Q: What does PET-OMAD-S (machine-learned potential) give for IGZO (InGaZnO<sub>4</sub>) (R3m, no. 160) (under biaxial strain of +1.5% in the (0001) plane)?
A: The strain energy E<sub>s</sub> is 4.074 meV per atom and the mean in-plane stress σ<sub>∥</sub> (positive = tensile) is 3.658 GPa.